Calculated properties

- Ag(001) on ZrO2(100) (polar orthorhombic hafnia structure): r2SCAN+rVV10 with HSE06 band edges n-type SBH 1.24 eV
- Cu2Sb/AlGaN2(10-10) interface: r2SCAN with HSE06 band edges (remark: this method failed its lab check) n-type SBH 2.00 eV, p-type SBH 2.18 eV
- Ir(111) on a Ta3N5(011) substrate: r2SCAN+rVV10 with HSE06 band edges n-type SBH 0.48 eV
- HfSi2 on Ge(110): r2SCAN with HSE06 band edges n-type SBH 0.46 eV, p-type SBH 0.19 eV
- V2AlC on InGaP2(110): r2SCAN with HSE06 band edges (remark: this method failed its lab check) n-type SBH 0.58 eV, p-type SBH 1.16 eV
- a-Hf0.9Sc0.1O1.95/4H-SiC heterojunction: r2SCAN with hybrid band edges (remark: a learned potential made the glass; this method failed a lab check: barrier for electrons) CBO (Hf0.9Sc0.1O1.95 relative to 4H-SiC) 0.851 eV
- ML WSi2N4 in contact with Pd(111): r2SCAN+rVV10 with HSE06 band edges (remark: this method failed a lab check: a barrier's change between two contacts, against spectra) n-type SBH 1.317 eV, p-type SBH 1.377 eV
- body-centered tetragonal In(101) contact on β-NaN3(01-12): r2SCAN+rVV10 with HSE06 band edges (remark: this method failed a lab check: a barrier's change between two metals on one substrate) n-type SBH 2.60 eV, p-type SBH 2.64 eV
- a-Pr0.6La0.4O1.09N0.27/4H-SiC heterojunction: r2SCAN with hybrid band edges (remark: a learned potential made the glass; this method failed a lab check: barrier for electrons; 4f levels left out) CBO (Pr0.6La0.4O1.09N0.27 relative to 4H-SiC) -0.334 eV
- cubic TiRu(110) contact on orthorhombic Au2O3(010): r2SCAN+rVV10 with HSE06 band edges (remark: this method failed a lab check: a barrier's change between two metals on one substrate) n-type SBH 0.86 eV, p-type SBH 1.65 eV
- cubic NbN(100) contact on defect chalcopyrite ZnIn2Te4(100): r2SCAN+rVV10 with HSE06 band edges (remark: this method failed a lab check: a barrier's change between two metals on one substrate) n-type SBH 1.09 eV, p-type SBH 0.36 eV
- Sb/AlAs(001) interface: r2SCAN with HSE06 band edges (remark: this method failed a lab check: a barrier's change between two contacts on one III–V crystal; this method failed a lab check: a barrier's change between two nitrides or other such compounds on Si or Ge) n-type SBH 0.62 eV, p-type SBH 1.37 eV
- Sc5Si3/InGaAs2(110) interface: r2SCAN with HSE06 band edges (remark: this method failed its lab check) n-type SBH -0.13 eV, p-type SBH 0.65 eV
- Co2Si/F-terminated diamond(100) interface: r2SCAN with HSE06 band edges (remark: this method failed its lab check) n-type SBH 1.59 eV, p-type SBH 3.71 eV
- PtGe/ZnO(0001) interface: r2SCAN with HSE06 band edges (remark: this method failed its lab check) n-type SBH 0.27 eV, p-type SBH 2.23 eV
- ScAs/4H-SiC(0001) interface: r2SCAN with HSE06 band edges (remark: this method failed its lab check) n-type SBH 1.26 eV, p-type SBH 1.88 eV
- Gd/AlP(110) interface: r2SCAN with HSE06 band edges (remark: this method failed a lab check: a barrier's change between two contacts on one III–V crystal; this method failed a lab check: a barrier's change between two nitrides or other such compounds on Si or Ge; 4f levels left out) n-type SBH 0.47 eV, p-type SBH 1.78 eV
- P6/mmm HfB2(10-11) on F-43m GaSb(110): r2SCAN+rVV10 with HSE06 band edges (remark: this method failed a lab check: a barrier's change between two metals on one substrate) n-type SBH 0.31 eV, p-type SBH 0.30 eV
- I-4 Ni3P(110) on I-42d AgAlSe2(101): r2SCAN+rVV10 with HSE06 band edges (remark: this method failed a lab check: a barrier's change between two metals on one substrate) n-type SBH 1.23 eV, p-type SBH 1.08 eV
- Ir(001) on a ZnO(10−10) substrate: r2SCAN+rVV10 with HSE06 band edges n-type SBH 0.48 eV [measured: Ir on ZnO: Schottky barrier for electrons = 0.69 eV ((000-1) face, high defect density, remote oxygen plasma cleaned, ideality factor 1.58, I-V)]
- HfSn/InAs(110) interface: r2SCAN with HSE06 band edges (remark: this method failed its lab check) n-type SBH -0.57 eV, p-type SBH 0.82 eV
- Pm-3m RuAl(110) on C2/c VS4(11-1): r2SCAN+rVV10 with HSE06 band edges (remark: this method failed a lab check: a barrier's change between two metals on one substrate) n-type SBH 1.00 eV, p-type SBH 0.56 eV
- face-centered cubic Ag(111) contact on hexagonal Na3As(0001): r2SCAN+rVV10 with HSE06 band edges (remark: this method failed a lab check: a barrier's change between two metals on one substrate) n-type SBH -0.22 eV, p-type SBH 0.93 eV
- cementite-type Cr3C(010) contact on cubic GaN(110): r2SCAN+rVV10 with HSE06 band edges (remark: this method failed a lab check: a barrier's change between two metals on one substrate) n-type SBH 0.71 eV, p-type SBH 2.29 eV
- amorphous B0.9Al0.1O1.5 on monolayer WS2: r2SCAN with hybrid band edges (remark: a learned potential made the glass; this method failed its lab check) CBO (B0.9Al0.1O1.5 relative to WS2) 3.045 eV, VBO (barrier for holes) 4.897 eV
- Fm-3m TiC(100) on P21/c LaVO4(011): r2SCAN+rVV10 with HSE06 band edges (remark: this method failed a lab check: a barrier's change between two metals on one substrate) n-type SBH 1.28 eV, p-type SBH 3.84 eV
- ML MoTe2 in contact with Pt3Sn(111): r2SCAN+rVV10 with HSE06 band edges (remark: this method failed a lab check: a barrier's change between two contacts, against spectra) n-type SBH 0.661 eV, p-type SBH 0.715 eV
- monolayer SnS2 on W(110): r2SCAN+rVV10 with HSE06 band edges (remark: the sheet didn't stay whole; this method failed a lab check: a barrier's change between two contacts, against spectra) n-type SBH 0.878 eV, p-type SBH 1.586 eV
- Ir(001) on a Sb2O3(100) substrate: r2SCAN+rVV10 with HSE06 band edges n-type SBH 1.79 eV
- Rh(001) on a MgTiO3(10−14) substrate: r2SCAN+rVV10 with HSE06 band edges n-type SBH 1.62 eV
- orthorhombic NiSi(001) contact on tetragonal Sr2ZnN2(001): r2SCAN+rVV10 with HSE06 band edges (remark: this method failed a lab check: a barrier's change between two metals on one substrate) n-type SBH 0.64 eV, p-type SBH 0.98 eV
- PtGe/SiGe(100) interface: r2SCAN with HSE06 band edges n-type SBH 0.89 eV, p-type SBH 0.14 eV